Task: estimate the r2SCAN meta-GGA result for a (001)-oriented surface of Na<sub>2</sub>Si<sub>2</sub>O<sub>5</sub> in P2<sub>1</sub>/c (Na-terminated, with NaO beneath, from the bulk band edges).
Answer: EA 0.00 eV

Q: What does r2SCAN meta-GGA give for a (110)-oriented surface of Cs<sub>2</sub>PtH<sub>6</sub> in Fm-3m (terminated by 2 H, with Cs<sub>2</sub>PtH<sub>2</sub> beneath, from the bulk band edges)?
A: The EA is 1.48 eV.

Task: estimate the HSE06 hybrid DFT result for a (10-2)-oriented surface of C<sub>14</sub>H<sub>20</sub>CoCuN<sub>4</sub>O<sub>12</sub> in P-1 (terminated by a half-occupied layer of H<sub>2</sub>O<sub>2</sub>, with H beneath, from the bulk band edges).
Answer: EA 3.52 eV

Task: estimate the HSE06 hybrid DFT result for the (010) surface of Ag2TeS3 in Cc (ending in S over Ag and S, from the bulk band edges).
Answer: EA 3.67 eV

Q: What does HSE06 hybrid DFT give for a (10-11)-oriented surface of BaAl<sub>2</sub>Si<sub>2</sub>O<sub>8</sub> in P-3 (AlO-terminated, with O beneath, from the bulk band edges)?
A: The EA is 1.95 eV.

Task: estimate the r2SCAN+rVV10 result for a (001)-oriented surface of C<sub>2</sub>H<sub>4</sub>LiO<sub>5</sub>P in P2<sub>1</sub>/c (H-terminated, with LiO beneath, from the bulk band edges).
Answer: EA 1.54 eV

Task: estimate the r2SCAN+U result for a (01-12)-oriented surface of Tl<sub>2</sub>Nb<sub>6</sub>VCl<sub>18</sub> in R-3 (Tl-terminated, with Cl beneath, from the bulk band edges).
Answer: EA 3.68 eV

Experiment gives Te (P3121) an electron affinity of 4.6 eV.
Task: estimate the r2SCAN+rVV10 result for a (11-20)-oriented surface of Te in R-3 (Te-terminated, with Te and Te beneath, from the bulk band edges).
Answer: EA 4.15 eV

Q: What does r2SCAN meta-GGA give for a (11-1)-oriented surface of ordered Zr<sub>0.5</sub>Ti<sub>0.5</sub>O<sub>2</sub> in P2/c (terminated by 2 O, with O beneath, from the bulk band edges)?
A: The EA is 4.20 eV.

Task: estimate the r2SCAN+rVV10 result for a (2-10)-oriented surface of C<sub>18</sub>H<sub>16</sub>CdN<sub>14</sub>O<sub>2</sub> in P-1 (H-terminated, with H<sub>3</sub>N beneath, from the bulk band edges).
Answer: EA 2.78 eV

Task: estimate the r2SCAN meta-GGA result for the (331) surface of Li2AgSb in F-43m (ending in half a plane of Li over Li and Sb, from the bulk band edges).
Answer: EA 2.63 eV

Q: What does r2SCAN+U give for a (10-1)-oriented surface of double perovskite Y<sub>2</sub>NiMnO<sub>6</sub> (O-terminated, with O and O beneath, from the bulk band edges)?
A: The EA is 3.92 eV.